DFT results

With r²SCAN, we obtain for a self-trapped hole in wurtsalt ZnZrN2 (space group P3m1) (remark: no self-trapped carrier was found) a polaron stabilization energy of 0.00 eV.
Calculations on a self-trapped electron in Bi12SnO20 (space group I23) with r²SCAN (remark: no self-trapped carrier was found) yield a polaron stabilization energy of 0.00 eV.
Calculations on a self-localized hole in Sr2CN2Cl2 (space group C2/m, #12) with r²SCAN yield a polaron stabilization energy of 0.67 eV, a height of the level above the top of the valence band of 1.56 eV, a lattice distortion energy of 0.89 eV and a hopping barrier of 0.21 eV.
With r²SCAN+rVV10, we obtain for a self-localized hole in CuBiO2 (space group P2_1/m, #11) (remark: no self-trapped carrier was found) a polaron stabilization energy of 0.00 eV.
With r²SCAN+rVV10, we obtain for electron self-trapping in CdMg2Te3 (space group Cc, #9) (remark: no self-trapped carrier was found) a polaron stabilization energy of 0.00 eV.
Calculations on electron self-trapping in BiIr2Ti2As (space group Pm, #6) with r²SCAN (remark: no self-trapped carrier was found) yield a polaron stabilization energy of 0.00 eV.
Calculations on electron self-trapping in BeAg2GeS4 (space group I-4, #82) with r²SCAN (remark: no self-trapped carrier was found) yield a polaron stabilization energy of 0.00 eV.
With r²SCAN+rVV10, we obtain for electron self-trapping in kesterite SnZnCuAgSe4 (remark: no self-trapped carrier was found) a polaron stabilization energy of 0.00 eV.
With r²SCAN, we obtain for a self-trapped electron in Lu6Ge4O17 (space group P2/c) a polaron stabilization energy of 0.51 eV, a level position below the CBM of 2.86 eV and a lattice distortion energy of 2.35 eV.
Calculations on a self-trapped electron in Bi2TeS2 (space group R3m) with r²SCAN+rVV10 (remark: no self-trapped carrier was found) yield a polaron stabilization energy of 0.00 eV.
Calculations on a self-localized hole in magnesium tetraboride (MgB4) (space group Pnma, #62) with r²SCAN (remark: no self-trapped carrier was found) yield a polaron stabilization energy of 0.00 eV.
Calculations on a self-trapped electron in Cd3Te2Se (space group Cc) with r²SCAN+rVV10 (remark: no self-trapped carrier was found) yield a polaron stabilization energy of 0.00 eV.
With r²SCAN, we obtain for a self-localized hole in lead titanium oxide (PbTiO3) (space group C2/c, #15) a polaron stabilization energy of 0.37 eV, a height of the level above the top of the valence band of 1.21 eV and a lattice distortion energy of 0.84 eV.
With r²SCAN, we obtain for a self-localized hole in Ag2BaS2 (space group P-3m1, #164) (remark: no self-trapped carrier was found) a polaron stabilization energy of 0.00 eV.
With r²SCAN+rVV10, we obtain for electron self-trapping in InZn2AgTe4 (space group I-42m, #121) (remark: no self-trapped carrier was found) a polaron stabilization energy of 0.00 eV.
With r²SCAN+rVV10, we obtain for electron self-trapping in K2GeAs2 (space group Ibam, #72) (remark: no self-trapped carrier was found) a polaron stabilization energy of 0.00 eV.
With r²SCAN, we obtain for electron self-trapping in Cd2OSe (space group I-42d, #122) (remark: no self-trapped carrier was found) a polaron stabilization energy of 0.00 eV.
Calculations on a self-localized hole in CaAl2O7B2 (space group R-3c, #167) with r²SCAN yield a polaron stabilization energy of 1.25 eV, a height of the level above the top of the valence band of 2.64 eV, a lattice distortion energy of 1.39 eV and a hopping barrier of 0.38 eV.
Calculations on a self-localized hole in GaCdSbS (space group R3m, #160) with r²SCAN+rVV10 (remark: no self-trapped carrier was found) yield a polaron stabilization energy of 0.00 eV.
With r²SCAN, we obtain for a self-localized hole in scandium sesquisulfide (Sc2S3) (space group C2/m, #12) (remark: no self-trapped carrier was found) a polaron stabilization energy of 0.00 eV.
Calculations on a self-localized hole in 3R-copper(I) aluminate with r²SCAN (remark: no self-trapped carrier was found) yield a polaron stabilization energy of 0.00 eV.
With r²SCAN+rVV10, we obtain for electron self-trapping in NaRbS (space group P4/nmm, #129) (remark: no self-trapped carrier was found) a polaron stabilization energy of 0.00 eV.
With r²SCAN, we obtain for electron self-trapping in silver bismuth disulfide (AgBiS2) (space group R-3m, #166) (remark: no self-trapped carrier was found) a polaron stabilization energy of 0.00 eV.
Calculations on a self-localized hole in palladium(II) selenate (PdSeO4) (space group C2/c, #15) with r²SCAN yield a polaron stabilization energy of 0.07 eV.